r²SCAN+rVV10 run on KSnSiP2 (C2/m, monoclinic) finished: density = 3.01 g/cm^3, energy above the convex hull of competing phases = 36 meV per atom, atomisation energy per atom = 3.63 eV per atom